[optB88-vdW] In1 Nb1 S2 Se2 [Pm]: electronic DOS in a window of about ±0.4 eV centered on the Fermi energy = 0.313 states/eV per atom